Computed values

Formula & Space group & System & Functional & Remark & Result \\
\hline
the second intermediate in the aqueous cleavage of the Si-Ge bond of SiH2(GeH3)-GeH3 (a cluster model of SiGe) by F⁻ with NH4⁺ & - & 3 further explicit waters, etchant at 1 mol/L, its parts already together, associative path; at this point: with the bond broken and a new group on the center & ωB97M-V/SMD//B3LYP-D4 & - & Wiberg bond index of the Si–Ge bond to the leaving group 0.07; IAO partial charge of the central Si 0.87 e; leaving Ge atom charge (IAO) -0.32 e; Wiberg bond index of the newly formed Si–F bond 0.53 \\
boron- and fluorine-doped TiO$_2$ anatase (1 B in place of titanium and 1 F in place of oxygen in 16 formula units) & - & most stable of the configurations tested, unstressed & GGA-PBEsol & the same calculation in r2SCAN+rVV10 missed its lab check; the rutile cell can't hold a distortion that may lower it; these methods wrongly put other TiO2 phases below rutile & energy relative to rutile -29.2 meV per formula unit \\
amorphous indium gallium zinc oxide with an atomic ratio of In:Ga:Zn = 3:2:1 & - & Ga atom (bonded to 4 O and 1 H; to 4 O without the defect; 1.92 Å from the defect) at interstitial H (charge -1; as H on metal; nearest metals Ga at 1.7 Å, Ga at 1.9 Å, Ga at 2.8 Å, Ga at 2.9 Å and In at 3.3 Å) & LAK on r²SCAN geometries & such values missed their lab check; a learned potential made the glass; usually not the lowest form at this charge & ⁷¹Ga C_Q 15.8 MHz \\
clean Ru(0001) single-crystal surface & - & ordered monolayer of the sulfonic acid C6H6O3S (R-SO3H → RSO3* + ½ H2, R = phenyl) & optB88-vdW on rev-vdW-DF2 geometries & this kind of calculation missed its lab check & packing density with the lowest energy per molecule among 3.17, 3.97 and 4.54 4.54 molecules/nm² \\
a-InGaO (In:Ga = 1:5) & - & O atom (bonded to 2 In and 1 Ga; 2.61 Å from the defect) at an O vacancy holding one H (charge -1; as H on metal; the missing O was bonded to 1 In and 2 Ga; nearest metals Ga at 1.6 Å, In at 1.7 Å, Ga at 2.2 Å, Ga at 3.3 Å and In at 3.4 Å) & HSE06 on r²SCAN geometries & such values missed their lab check; a learned potential made the glass; metals trap two of the electrons, and in HSE06 such forms are almost never as stable as charge +1; includes a lasting rearrangement of the glass & ¹⁷O QCC (C_Q) 4.83 MHz \\
Mo(PF$_3$)$_6$ adsorbed on the I-precovered (3.6 nm⁻²), Si-terminated (112) surface of tetragonal MoSi$_2$ & - & A = 1.65 nm² & rev-vdW-DF2 & - & adsorbate net charge from Bader charge analysis -0.11 e; ΔΦ$_{ads}$ -0.06 eV; maximum harmonic vibrational wavenumber of the adsorbate 912 cm-1 \\
undercoordinated In with one dangling bond, two bonds to As and one to O near the interface of HfO$_2$-capped, In-terminated InAs(001) & - & interface 1 (cation-terminated upper (001) face of InAs under HfO$_2$), 0.2 Å into InAs & HSE & one site in one model & total spin magnetization in charge state -1 0.00 μB; shortest bond length of the In atom, to As, charge state -1 2.863 Å; intrinsic atomic orbital (IAO) partial charge of In in charge state -1 0.22 e \\
(Al, Ta) co-doped SrZrO$_3$ perovskite (1 Al and 1 Ta on Zr sites per 8 f.u.) & - & minimum-energy configuration among those sampled, fully optimized, P$\bar{1}$ symmetry, a ≤ b ≤ c in pseudocubic notation & PBEsol on r²SCAN+rVV10 geometries & not checked against measurements & ⟨Z*$_{aa}$⟩ of O -2.76 e; mean oxygen dynamical effective charge along the b axis -2.76 e; mean oxygen Born dynamical charge along c -2.75 e \\
zincblende gallium(III) arsenide & F$\bar{4}$3m, no. 216 & Mn on the Ga site (Mn$_\text{Ga}$), charge 0, spin 2, about C3v symmetry, nucleus: Ga with 4 As at 2.43 to 2.46 Å, 4.04 Å from the atom with the most spin, mean of 6 alike & r²SCAN on HSE06 geometries & - & Voronoi spin population of the atom 0.014 electrons \\
(010)-oriented β-Ga$_2$O$_3$ with a hydroxylated surface (terminal OH: 5.8 × 10¹⁴ cm⁻², bridging OH: 5.8 × 10¹⁴ cm⁻²) & - & C atom (in C4H10Ga; bonded to 3 H and C; C-C 1.53 Å) of the adsorbed product of the step O-H* + GaEt3 → O-GaEt2* + C2H6, adsorbate coverage of 0.73 per nm² & r²SCAN on r²SCAN+rVV10 geometries & the product may have lower forms & ground-state partial charge on C from Bader analysis 0.00 e; Bader charge on core-ionised C, counting the hole's positive charge -1.09 e; core-hole-induced increase in the adsorbate's Bader electron count (overestimates CT) 0.11 \\
tungsten & Im$\bar{3}$m, no. 229 & randomly placed I atoms on W sites, mean over directions with stationary atoms, 3.0 defects for every 100 sites of the host lattice & PBEsol + Kubo-Greenwood & spin-orbit coupling, which is left out, would probably raise it & electrical resistivity in the T → 0 limit 31.9 μΩ-cm; specific residual resistivity of the defects ρ$_0$/c 11 μΩ cm per % of sites \\
iridium & Fm$\bar{3}$m, no. 225 & cleavage through a sheet of Zr on Ir sites in the (111) plane, 1 Zr per 4 primitive in-plane unit cells (planar density 3.91 × 10¹⁴ cm⁻²), electrically neutral cell, fracture plane between layers initially 2.22 Å apart & r²SCAN & not checked against measurements & change in the work of rigid separation from the pure host value, per zirconium atom -0.01 eV; critical cleavage stress σ$_c$ for rigid separation 39.9 GPa; relative change in cohesive strength (peak traction) vs. the pure crystal -6.0 % \\
the gas-phase ligand exchange TaH3Cp2 + SiH3N(CH3)2 → TaH2(N(CH3)2)Cp2 + SiH4 & - & - & PBE0-D3(BJ)//ωB97X-D3(BJ) & not checked against measurements & enthalpy barrier at 298 K with respect to the free reactants on the singlet potential energy surface 129.4 kJ mol⁻¹ \\
HZO & Pc, no. 7 & Al–Ti defect pair (Al$_\text{Zr}$–Ti$_\text{Hf}$), polar orthorhombic phase, Hf and Zr in alternate (001) planes, charge -2, spin 1/2, about C1 symmetry, nucleus: Hf with 7 O at 2.02 to 2.31 Å, 3.78 Å from the atom with the most spin & PBEsol on HSE06 geometries & hardly checked against measurements for such a metal; the isotropic part lacks core polarization & isotropic hyperfine coupling constant of ¹⁷⁷Hf 1.79 MHz; axial part (A∥ − A$_{iso}$)/2 of the ¹⁷⁷Hf hyperfine tensor 0.31 MHz \\
the aqueous cleavage of the Ti-O bond of Ti(OH)F2-OTi(OH)3 (a cluster model of TiO2) by HF2⁻ & - & 3 further explicit waters, etchant at 1 mol/L, a path on which the metal first binds the new group & PBE0-D3(BJ)/SMD//B3LYP-D4 & this method missed its lab check; the change with temperature is unreliable; the metal has fewer neighbors than in many solids, so may react far more easily than its film; the metal may hold too few waters; ωB97M-V's barriers on metals are below measured ones; forms with a further bridge, which can be much lower, were left out & lg(k/s⁻¹) per bond from Eyring theory at 80 °C and c(etchant) = 1 mol/L 4.0 \\
reaction Si(SiH$_3$)(OH)$_2$-SiH$_3$ + OH⁻ (Si-Si cleavage, aqueous, Si cluster model) & - & no additional explicit H2O molecules, 1 mol/L etchant, associative route & PBE0-D3(BJ)/SMD//B3LYP-D4 & this method missed its lab check; with so few waters the separated reactants lie too high, so the etchant seems too reactive & relative free energy of the product complex (PC) at 25 °C, with the sum of the isolated reactants set to zero -138.3 kJ mol⁻¹ \\
bixbyite-phase In$_2$O$_3$(111) after hydroxylation, with 3.4 OH/nm² in bridging positions & - & C atom (in C2H3O2; bonded to 2 O and C) of reacted acetic acid (split into C2H3O2 (on In) and H (on O)), adsorbate coverage of 0.56 per nm² & PBEsol ΔSCF on r²SCAN+rVV10 geometries & not checked against measurements; other products may be lower; less sure, as electrons probably drifted into a level that the hole pulls down & C 1s binding energy minus that of C bonded to 2 O and C in gaseous AcOH -2.29 eV \\
hexagonal La2O3 & P-3m1 & vacancy of La next to interstitial H, charge -2, C1 but nearly Cs symmetry, local vibrational mode: the highest of 3, mainly a stretch of O-H & r²SCAN & - & single-mode anharmonic fundamental ν$_{01}$ 3572 cm-1; anharmonic v = 0 → 2 transition wavenumber 6986 cm-1; anharmonic fundamental wavenumber with deuterium substituted for hydrogen 2631 cm-1; ν(H)/ν(D) (anharmonic) 1.358; anharmonic frequency shift relative to the harmonic value -4.2 % \\
gas-phase protolysis TaH2(CH3O)Cp2 + CH3OH → TaH(CH3O)2Cp2 + H2 & - & - & ωB97X-D3(BJ) & - & S(TS) − S(separated reactants) at 298 K and 1 bar on the singlet spin surface -159.9 J/(mol K); zero-point vibrational energy contribution to the enthalpy of activation from separated reactants along the singlet path -9.9 kJ mol⁻¹ \\
hexagonal boron nitride & - & N–H defect pair (N$_\text{B}$–H$_\text{i}$), at the experimental lattice constant, q = 0, point group Cs & RPBE & - & bond length r(H–N) in the defect centre 1.009 Å; d(H···N) from the defect H to the closest acceptor it faces 2.037 Å; average distance between the defect N atom and 2 neighboring N atoms 1.418 Å \\
Zr–N bond cleavage in Zr(OH)$_3$-NHZr(OH)$_3$ (a cluster model of an oxidized zirconium nitride surface) by HF in aqueous solution & - & 3 additional explicit water molecules, 1 M etchant, pathway in which the metal first binds the incoming group & ωB97M-V/SMD//B3LYP-D4 & this method missed its lab check; includes the metal's uptake of water; the metal may hold too few waters; forms with a further bridge, which can be much lower, were left out & Gibbs energy with respect to the infinitely separated reactants of the intermediate with the bond intact and a new group other than water coordinated to the metal at 25 °C -197.2 kJ mol⁻¹; ΔG of TS2 vs. separated reactants (Zr–N cleavage, 25 °C) -141.1 kJ mol⁻¹ \\
the reaction SiH2Cl2* → SiH2Cl* + Cl* on Si-terminated TaSi2(10-12) precovered with 7.9 CH3 per nm² & - & 1.53 nm² cell & optB88-vdW//rev-vdW-DF2 & the same calculation in rev-vdW-DF2 missed its lab check on clean surfaces' barriers; the layer has a lower arrangement that the search missed; the surface itself rearranges; the layer rearranges into a higher form than its reference, and a lower one may exist; the barrier may be far too high, as the top wasn't joined to the reactant; no saddle, as the path falls straight to the products; further bonds break past the saddle & maximum energy along the proposed reaction path, relative to the gas-phase reactant 1.97 eV \\
oxygen interstitial close to the amorphous Al$_2$O$_3$/amorphous InGa$_3$Zn$_2$O$_8$ interface & - & 0.8 Å inward from interface 1 in amorphous InGa$_3$Zn$_2$O$_8$, bonded to 1 O + 1 Zn at q = +1 and to 1 Al + 1 Ga + 1 Zn at q = -2 & HISS & one site in one model; includes a wider rearrangement of the stack; the defect moves or rebonds away from this site; its depth differs with its charge; the same calculation in HSE06 missed its lab check & effective correlation energy U for defect charge q = 0 0.82 eV \\
single tungsten adatom on aluminum (111) subjected to 3% in-plane biaxial compression & - & - & RPBE & the same calculation in r2SCAN+rVV10 missed its lab check on metal adatoms; the adatom is metastable, as it's lower once it enters or rearranges the surface & atomic adsorption energy with respect to the isolated atom (negative means binding) -3.980 eV \\